Calculated properties

At the r²SCAN+rVV10 level, LaNi4Pb (space group F-43m, #216) shows a magnetization M of 0.15 μB/atom.

According to r²SCAN+U ΔSCF, SrAl2S4 (space group Cccm) has a Stokes shift of the Eu²⁺ emission of 0.14 eV.

At the r²SCAN+rVV10 level, the (10-10) surface of Ra3ScPo2S3 (space group P6_3/mcm, #193) shows a vacuum work function of 1.80 eV.

At the DFT-r2SCAN level, the (111) surface of CaRh2B2 (space group Fddd, #70) shows a vacuum work function of 3.30 eV.

At the r²SCAN+rVV10 level, the (11-20) surface of Mg2PoTe (space group P3m1, #156) shows a specific surface energy of 0.39 J/m2.

According to DFT-r2SCAN, langbeinite-type Cs2Mg2Mo3O12 has a V/N of 16.9 Å3/atom.

At the r²SCAN level, ClV⁺ in strained 3C-SiC (ε = (−0.28, −0.28, +0.14)%) shows a zero-phonon line energy of 1.122 eV, a HR factor S of 3.77 and a Stark-shift dipole moment in the z direction of -2.68 D.

According to DFT-PBE, Al Σ5(310) with Co and Y has a grain boundary energy per unit area of -0.875 J/m2, an energy change on solute segregation of -1.07 eV per solute, a weakest-bound solute segregation energy of -0.738 eV and an excess volume per GB area ΔV/A of 1.42 Å.